* orthorhombic GaIrY (space group Pnma), (001)-oriented surface, film thickness 7.7 Å: HSE work function 2.88 eV
* tetragonal Ga5AgMg4 (space group P4/mmm), (101)-oriented surface, film thickness 8.9 Å: DFT-LDA (remark: doubtful: the cells may differ in a second way, such as a distortion that only some of them made, so their differences needn't come from the stated change) work function 4.09 eV
* orthorhombic IrFeB (space group Fdd2), (010)-oriented surface, film thickness 9.7 Å: r²SCAN work function 5.22 eV
* tetragonal Ag5ScY4 (space group P4/mmm), (110)-oriented surface, film thickness 9.9 Å: HSE03 work function 3.30 eV
* tetragonal PdWNb6 (space group I4/mmm), (100)-oriented surface, film thickness 4.6 Å: GGA-PBEsol work function 4.37 eV
* orthorhombic AlNiLaMg (space group Cmc2_1), (110)-oriented surface, film thickness 4.0 Å: HISS+SOC work function 3.36 eV
* tetragonal Nb4TiC4 (space group I4/m), (001)-oriented surface, film thickness 6.7 Å: r²SCAN work function 3.54 eV
* monoclinic Pd7Ti3 (space group C2/m), (100)-oriented surface, film thickness 6.9 Å: GGA-PBEsol work function 3.66 eV
* tetragonal ZnMg5 (space group P4/mmm), (110)-oriented surface, film thickness 4.5 Å: rev-vdW-DF2 work function 3.90 eV
* Au3Ag4, (001) film, about 12 Å thick, with Cd for the outermost Ag: GGA-PBEsol work function 4.34 eV
* hexagonal InVTiC (space group P6_3mc), (11-20)-oriented surface, film thickness 7.6 Å: r²SCAN work function 3.67 eV
* Lu2BiO2 (space group I4/mmm), (101) surface, 7.2 Å film: HSEsol (remark: doubtful) work function 2.89 eV
* 4H-Ag (space group P63/mmc), (11-20) surface, 4.3 Å film: SCAN+rVV10 work function 4.40 eV [measured: Ag (Fm-3m): work function 4.7 eV (mean of literature values)]
* TaSe2, neutral Se-on-Ta antisite in a sheet, 36-atom cell: r²SCAN work function 5.50 eV
* Ga2Y4N, slab model of the (001) surface, ≈15-Å-thick layer with the outermost Y substituted by In, indices in the ordered crystal's lattice basis: GGA-PBEsol work function 3.62 eV
* cubic ordered Mg0.5Zn0.5La (space group Fm-3m), (110)-oriented surface, film thickness 8.0 Å: HSE work function 3.23 eV